First-principles data

When Cu3Ag (space group C2/m, no. 12) is calculated with DFT-r2SCAN (remark: metallic, and in good metals electrons carry most of the heat), the bulk-to-shear modulus ratio is 3.75, the longitudinal sound velocity is 4.44 km s⁻¹, the shear-wave speed cs is 1.97 km s⁻¹, the mean sound velocity vm is 2.23 km s⁻¹, the Debye temperature is 282 K and the glass limit of κ_lat is 0.85 W/m-K.

When La2Co2Sn2C (space group C2/m, no. 12) is calculated with DFT-r2SCAN, the average interband contribution to Im(ε) in the 800–2500 nm range is 22.

When Cu[B(OH)4]Cl (space group P4/n) is calculated with DFT-r2SCAN, the n-type DOS effective mass is 18 m₀, the effective density of states in the conduction band at 300 K is 1.9e+21 per cm³, the energy distance to the next-lowest conduction band with the same spin orientation is 0.00 eV, the hole effective mass is 2.0 m₀, the effective hole mass for density of states calculations is 6.5 m₀ and the effective density of states for holes at T = 300 K is 4.2e+20 per cm³.

We ran DFT-HSE06 on NH5FeP3O10 (space group C2/c, no. 15) and found that its computed bandgap energy is 4.18 eV.

When CrNiSi (space group Pnma, no. 62) is calculated with DFT-r2SCAN, the zz component of the Cr electric-field-gradient tensor in its principal axis system is -1.39 ×10²¹ V/m², the EFG asymmetry parameter η at the Cr site is 0.24, the magnitude of the Cr quadrupole coupling constant is 5.06 MHz, the max. NQR freq. (Cr) is 2.55 MHz, the zz component of the Ni electric-field-gradient tensor in its principal axis system is -2.10 ×10²¹ V/m² and the EFG asymmetry parameter η at the Ni site is 0.68.

When Fe4Ir2GaGe (space group P-4m2, no. 115) is calculated with DFT-r2SCAN, the magnetic moment is 1.40 μ_B/atom.

We ran r2SCAN+rVV10 on Ga2GeTe4 (space group I-42m, no. 121) and found that its absorptive part of the interband relative permittivity at 0.5 eV is 0.00, its absorptive part of the interband relative permittivity at 0.75 eV is 0.04, its absorptive part of the interband relative permittivity at 1 eV is 8.7, its absorptive part of the interband relative permittivity at 1.25 eV is 6.8, its absorptive part of the interband relative permittivity at 1.5 eV is 4.3 and its absorptive part of the interband relative permittivity at 2 eV is 7.1.

When Sc3CrO6 (space group R-3, no. 148) is calculated with r2SCAN+U, the shear modulus G is 87.1 GPa, the elastic modulus is 227 GPa, the Poisson ratio (ν) is 0.30, the D_calc is 4.14 g cm⁻³, the hydrostatic bulk modulus is 191 GPa and the Ranganathan–Ostoja-Starzewski anisotropy index is 0.22.

When CuScSnS4 (space group Imma, no. 74) is calculated with r2SCAN shifted to the HSE06 gap, the computed onset–gap separation (E_onset − E_gap) is 0.03 eV, the direct optical absorption onset E_onset at 10 μm⁻¹ is 2.12 eV, the direct contribution to the absorption coefficient at 589 nm is 8.1 per μm and the limiting efficiency of a 0.5-micrometre-thick solar cell based on the direct absorption spectrum is 26.3 %.

When Ba2Ag2ZnO2Se2 (space group Cmce, no. 64) is calculated with DFT-r2SCAN, the mean Ag Bader volume is 19.9 Å^3, the mean Ba Bader volume is 24.2 Å^3, the mean Zn Bader volume is 11.9 Å^3, the mean O Bader volume is 14.2 Å^3 and the mean Se Bader volume is 28.4 Å^3.

We ran DFT-r2SCAN on BaAu11Si (space group C2/m, no. 12) and found that its barium 5d density of states at the Fermi energy per eV per barium atom is 0.34, its gold 5d density of states at the Fermi energy per eV per gold atom is 0.071 and its silicon 3p density of states at the Fermi energy per eV per silicon atom is 0.38.

When Ba2SnSe2S2 (space group P2_1/m, no. 11) is calculated with r2SCAN+rVV10, the conduction-band effective mass is 0.49 m₀.

We ran DFT-r2SCAN on TlIn(SeO4)2 (space group C2/m, no. 12) and found that its hole effective mass mh* at 18° to the [10−1] axis is 2.6 m₀, its b-axis hole effective mass is 3.1 m₀ and its hole effective mass mh* at 17° to the [101] axis is 20 m₀.

We ran DFT-r2SCAN on Hf4ZnC3 (space group P6_3/mmc, no. 194) and found that its ħω_p (intraband, unscreened) is 3.41 eV, its lowest bare plasma energy over all polarisations is 1.81 eV, its position of the lowest plasmon resonance is 17.66 eV, its plasmonic figure of merit −ε′/ε″ at 633 nm is 0.10, its solar-weighted absorptance of an optically thick sample is 48 % and its luminous transmittance of a 10 nm thick film is 43 %.

We ran r2SCAN+rVV10 on Sr2N (space group P-3m1, no. 164) and found that its Bader partial charge averaged over Sr sites is 1.00 e and its Bader partial charge averaged over N sites is -2.00 e.

When TiV2Fe (space group Immm, no. 71) is calculated with DFT-r2SCAN, the titanium 3d density of states at the Fermi energy per eV per titanium atom is 0.38, the vanadium 3d density of states at the Fermi energy per eV per vanadium atom is 0.56 and the iron 3d density of states at the Fermi energy per eV per iron atom is 0.24.